DFT results

* Sr2LaPaO6 (space group P21/c): r2SCAN absolute value of the nuclear quadrupole coupling constant of lanthanum 35.8 MHz, highest-frequency La NQR line 7.49 MHz, principal EFG component V_zz at the Pa site 15.7 ×10²¹ V/m², asymmetry parameter of the electric field gradient at Pa 0.45